hybrid DFT (HSE06) gives a sulfur-on-phosphorus substitution in tetragonal cadmium diphosphide (8b position, fractional coordinates 0.02, 0.02, 0.63) (remark: further charges may be stable) a (+/-) level relative to the valence band maximum of 1.58 eV and a (+/-) level's depth below the conduction band minimum of 0.56 eV.
PBE0 predicts that the complex formed by a beryllium-on-gallium substitution and a tin-on-gallium substitution in beta-gallium oxide has a (+/0) level relative to the valence band maximum of 1.21 eV.
DFT (r2SCAN) predicts that the (001) facet of Zr4Co2In4Sn [P2/m] (terminated by half a layer of Sn over ZrIn) has a mean tensile surface stress (τ_11 + τ_22)/2 of 1.4 N/m.
hybrid DFT (HSE06) predicts that Ta on Sn's site next to interstitial H in rutile SnO2 [P42/mnm] (remark: shallow levels aren't counted) has an only stable charge state of 2 e.
DFT (r2SCAN) gives the (100) facet of lithium phosphate [Pnma] (terminated by Li2O2 over PO) a surface formation energy of 0.59 J/m².
r2SCAN+U gives the (010) facet of CuNi2(PO4)2 [P2_1/c] (terminated by O (out of PO2) over PO (out of PO2), Ni, O, O, Cu, O, O, Ni and PO2) a surface formation energy of 1.69 J/m².
r2SCAN+rVV10 predicts that a neutral Se vacancy in La3Se4 [I-43d] (Se-rich) has an unrelaxed defect formation energy of 4.41 eV.
r2SCAN with HSE06 band edges gives a magnesium-on-indium substitution in In3GaO6 [R-3] (remark: further charges may be stable) a zero-phonon line energy E_ZPL for capture of an electron by the defect with charge 0 of 1.94 eV, a lattice reorganization energy λ (e⁻ capture, initial q = 0) of 1.02 eV, an average vibrational quantum for electron capture by a centre of charge 0 of 49 meV, a Huang–Rhys factor (lower bound) for electron capture in the 0 charge state of 21.1, a classical barrier for nonradiative electron capture in the 0 charge state of 0.21 eV and a PL band maximum ħω_max for radiative capture of a CBM electron in charge state 0 of 0.92 eV.
DFT (r2SCAN) predicts that the (111) facet of SrIr2B2 [Fddd] (terminated by Sr over B) has a work function of 2.77 eV.
DFT (r2SCAN) predicts that the (10-1) facet of ZrCr5P3 [P2_1/m] (terminated by Zr over 2 Cr) has a mean tensile surface stress (τ_11 + τ_22)/2 of -0.6 N/m.
DFT (r2SCAN) predicts that a neutral scandium vacancy in calcium scandium silicate garnet (Sc-rich conditions) has a formation energy of 15.49 eV.
DFT (r2SCAN) predicts that the complex formed by a germanium-on-lanthanum substitution and a zirconium-on-lanthanum substitution in hexagonal lanthanum oxide [P-3m1] has a binding energy of the complex (energy cost of separating the pair) for (Ge_La–Zr_La)^{2+} from Ge_La^{+} + Zr_La^{+} of 0.24 eV and a binding energy of the complex (energy cost of separating the pair) for (Ge_La–Zr_La)^{2-} from Ge_La^{3-} + Zr_La^{+} of 0.81 eV.
DFT (r2SCAN) predicts that the (01-12) facet of lithium hexafluoroniobate [R-3] (terminated by F over 2 F) has a F surface-atom displacement along the outward normal, referenced to the slab center of 0.09 angstrom.
DFT (r2SCAN) gives the (010) surface of Ba5Bi2O10 [Cc] (ending in Ba2O2 over O) an occupied surface-state energy relative to the VBM of 0.15 eV, an E_CBM − E_SS (lowest unoccupied surface state) of 0.64 eV and a mean tensile surface stress (τ_11 + τ_22)/2 of 0.2 N/m.
RPA+ on r2SCAN's orbitals predicts that arsenic interstitial migration in zinc telluride (charge state +1) (remark: r2SCAN's gap at that k-point is only 0.30 eV in one structure, and the RPA is unsure at small gaps; this method missed its lab check) has a migration energy for three-dimensional diffusion of 0.81 eV.
hybrid DFT (HSE06) gives the (10-10) facet of La3CuSnS7 [P6_3] (terminated by S over S and La, from the bulk band edges) an E_vac − E_CBM of 3.25 eV.